Calculated properties

| Compound | Case | Functional | Remark | Electron work function [eV] |
|---|---|---|---|---|
| WNbS3Se | sheet, +1.5% uniaxial strain in its plane, at right angles to a shortest lattice vector | LDA | doubtful | 6.09 |
| CoNiBr4 | 2D sheet | LDA | - | 5.72 |
| GeSb2Se4 | 2D sheet, biaxial strain ε∥ = +1.5% | rev-vdW-DF2 | doubtful | 5.89 |
| HfVS4 | sheet | PBEsol | - | 5.77 |
| VNBr | 2D sheet | RPBE | doubtful | 5.45 |
| C | 2D sheet, biaxial strain ε∥ = +1.5% | PBE | doubtful | 4.61 |
| Zn2In2S5 | sheet, +3% biaxial strain in its plane | LDA | doubtful | 4.33 |
| SnSTe | 2D sheet, at the lattice parameters of MoSTe | r2SCAN | doubtful | 5.95 |
| MoTe2 | 2D sheet, biaxial strain ε∥ = +0.8% | PBEsol | - | 4.58 |
| TaSnSe4 | 2D sheet | r2SCAN | - | 5.66 |
| ordered Hf0.5Ti0.5Se3 | 2D sheet, at the lattice parameters of HfTiS6 | PBEsol | doubtful | 5.11 |
| NbWS2Se2 | 2D sheet, biaxial strain ε∥ = -1.5% | RPBE | doubtful | 5.63 |
| Ta2W2MoS10 | 2D sheet | optB88-vdW | - | 6.01 |
| CoCl2 | sheet, -0.75% uniaxial strain along a shortest lattice vector | PBEsol | - | 6.01 |
| Hf3S2Te3Se | 2D sheet | PBEsol | - | 4.88 |
| VPd5Br2 | sheet | PBE | - | 4.63 |
| NbSe2 | 2D sheet | PBE | - | 5.50 |
| Ta2PdS6 | 2D sheet, biaxial strain ε∥ = +1% | PBEsol | - | 5.54 |
| ZrSnTe4 | 2D sheet, biaxial strain ε∥ = -0.8% | PBEsol | - | 5.13 |
| Sn2S3Te | sheet | RPBE | doubtful: the cells may differ in a second way, such as a distortion that only some of them made, so their differences needn't come from the stated change | 5.04 |
| ordered FeSe0.75Te0.25 | 2D sheet | PBE | doubtful | 4.07 |
| SnSSe | sheet, on the lattice of MoSSe | HSEsol | doubtful: this k-mesh is coarse for a metal | 5.25 |
| PdTa2S3Se3 | 2D sheet, in-plane uniaxial ε = +1.2%, ⊥ shortest lattice translation | PBE | doubtful | 5.33 |
| TaO2 | 2D sheet | PBEsol | - | 6.87 |
| Zr2Sn2SSe7 | 2D sheet, uniaxially strained in-plane by +2.4%, normal to a shortest lattice vector, remaining dimensions unchanged | PBEsol | - | 5.92 |
| Ge2P2Te | sheet, -1.2% biaxial strain in its plane | LDA | - | 5.06 |
| SbVN2Cl2 | sheet, +1.6% biaxial strain in its plane | PBEsol | - | 5.76 |
| HfZrTiSe6 | 2D sheet, biaxial strain ε∥ = -2.4% | PBEsol | - | 5.33 |
| MoSnS2Se2 | 2D sheet | r2SCAN | doubtful | 5.68 |
| NbWS4 | 2D sheet, biaxial strain ε∥ = +1% | PBEsol | - | 5.95 |
| TaS2 | 2D sheet | PBE | - | 5.02 |
| NbSSe | 2D sheet, biaxial strain ε∥ = +1.5% | PBE | doubtful | 5.69 |